First-principles data

Within r2SCAN+D3(BJ), Ga substituting for Mo in TaWMo2Se8 (Imm2) (1 in 4) (remark: doubtful: the cells may differ in a second way, such as a distortion that only some of them made, so their differences needn't come from the stated change) is found to have an electronic density of states near the Fermi level (within about 0.4 eV) of 0.428 states/eV per atom.

A neutral missing strontium atom (V_Sr) in SrAu6Ga2 (C2/m) (36-site supercell) was studied in HSE06, where its electronic density of states near the Fermi level (within about 0.4 eV) equals 0.294 states/eV per atom.